Simulation summary

r²SCAN predicts that the Na7CuTa4Sb4O24(102) surface (P-4) (remark: may be polar) has a surface energy of 1.3 J/m2.

r²SCAN+rVV10 with HSE06 band edges gives the Ca-terminated calcium stannate (010)/platinum (001) interface an electron barrier of 1.31 eV.

r²SCAN+rVV10 predicts that AlGaN2 (010) [wurtzite (10-10)] with a Ta2AlC (0001) overlayer (remark: this method failed a lab check: work of separation) has a work of separation of 3.97 J/m².

r²SCAN predicts that PtSr on amorphous ZrO2 (remark: a learned potential made the glass) has a work function of the parted electrode of 2.60 eV and a unrelaxed work of separation of 2.28 J/m².

HSE06 + spin-orbit coupling gives the SiGe (Ge content 50%)/SiGe (Ge content 37.5%) interface, (001) orientation, at the in-plane lattice constant of Si0.75Ge0.25 an electron barrier from the first layer into the second of -0.0545 eV, a hole barrier from the first layer into the second of 0.128 eV, a theoretical first layer's gap of 0.902 eV and a theoretical second layer's gap of 0.976 eV.

r²SCAN with hybrid band edges gives the gallium nitride–Si0.9Al0.1O1.95 interface (remark: a learned potential made the glass; this method failed a lab check: barrier for electrons) an electron barrier of 4.37 eV.

r²SCAN+rVV10 gives barium zirconate (100) with a ruthenium diboride (001) overlayer (remark: this method failed a lab check: work of separation) a work of separation of 2.18 J/m².

r²SCAN+rVV10 with HSE06 band edges predicts that a film of iron rhodium (110) on molybdenum diselenide (0001) (remark: this method failed a lab check: a barrier's change between two metals on one substrate) has an electron barrier of 0.622 eV and a hole barrier of 0.779 eV.

r²SCAN+rVV10 with HSE06 band edges gives a film of YZn (100) on barium sulfide (100) (remark: this method failed a lab check: a barrier's change between two metals on one substrate) an electron barrier of 0.501 eV and a hole barrier of 2.56 eV.

r²SCAN predicts that Pt3Ti in contact with alumina (remark: a learned potential made the glass; this method failed a lab check: effective work function on HfO₂) has an effective work function of 4.88 eV.

r²SCAN+rVV10 with HSE06 band edges gives a film of lanthanum hexaboride (111) on magnesium bromide (0001) (remark: this method failed a lab check: a barrier's change between two metals on one substrate) an electron barrier of 1.17 eV and a hole barrier of 4.29 eV.

r²SCAN+rVV10 gives CuBSe2 (101) with a zinc fluoride (100) overlayer a work of separation of 0.434 J/m², a shortest distance across of 2.04 Å and an interface dipole of 0.800 eV.